DFT results

formula; symmetry; case; theory; remark; surface formation energy [J/m2]
Co2ScSi; Fm-3m, cubic; (331) slab; r2SCAN meta-GGA; -; 2.04
CoHO2; Pbcn, orthorhombic; (101) slab, ISPIN = 1; r2SCAN+rVV10; may be polar; 2.09
CuNiO2; Cmcm, orthorhombic; (010) slab; r2SCAN+U; -; 0.94
HfMn8Ti2Zn; Cm, monoclinic; (10-1) slab; r2SCAN meta-GGA; -; 1.88
Mn4NiPt3; I4/mmm, tetragonal; (110) slab; r2SCAN meta-GGA; -; 2.07
BaCr2S5; Fd-3m; (100) surface; r2SCAN meta-GGA; -; 0.35
GaSe; P42/ncm; (211) surface; r2SCAN+rVV10; -; 0.51
CaC2; P2; (010) surface; r2SCAN meta-GGA; -; 0.57
Y2FeRu; I4/mmm; (111) surface; r2SCAN meta-GGA; -; 1.29
Al2Co2Si; P-3m1, trigonal; (01-11) slab, ISPIN = 1; r2SCAN meta-GGA; -; 1.99
wurtzite-derived BeN2Si; -; (210) slab; r2SCAN meta-GGA; may be polar; 2.79
ZnBe5N4; Pmmn; (121) surface; r2SCAN meta-GGA; -; 0.68
Be3C2Mg; P63mc, hexagonal; (10-11) slab; r2SCAN meta-GGA; may be polar; 1.65
Fe7Ge; C2/m, monoclinic; (130) slab; r2SCAN+rVV10; -; 2.73
Co5P3Sr; Cmcm, orthorhombic; (001) slab; r2SCAN meta-GGA; -; 1.58
HfTiMn4; R3m; (10-14) surface; r2SCAN meta-GGA; -; 2.20
H30Li6Mn5Ta4; I-4, tetragonal; (101) slab, ISPIN = 1; r2SCAN meta-GGA; -; 0.99
Bi2Fe3O7; P21; (101) surface; r2SCAN+rVV10; -; 0.66
PbSnS3; Pnma; (103) surface; r2SCAN+rVV10; -; 0.42
B13O6S9; P321, trigonal; (10-12) slab; r2SCAN+rVV10; perhaps lowered by a distortion; 0.65
CMn2V; Pnma, orthorhombic; (111) slab; r2SCAN meta-GGA; -; 2.45
Ag2MgSe4Sn; I-42m, tetragonal; (001) slab; r2SCAN+rVV10; -; 0.34
CoLaNi4; Cmmm, orthorhombic; (131) slab; r2SCAN meta-GGA; -; 1.76
NaBaGeTaO6; F-43m; (211) surface; r2SCAN meta-GGA; -; 1.08